Simulation summary

r2SCAN predicts that an O atom (bonded to 2 Ga; 2.90 Å from the defect) at an O vacancy (charge 0; the missing O was bonded to 1 In, 1 Ga and 1 Zn; nearest metals Ga at 1.5 Å, Zn at 1.7 Å, In at 2.3 Å, Zn at 3.0 Å and Zn at 3.2 Å) in reduced-density amorphous InGaZnO$_4$ (ρ = 5.24 g cm⁻³) (remark: such values missed their lab check; a learned potential made the glass; the structure isn't a minimum in HSE06) has a quadrupole coupling C_Q of ¹⁷O of 4.64 MHz and a field-gradient asymmetry η of 0.65.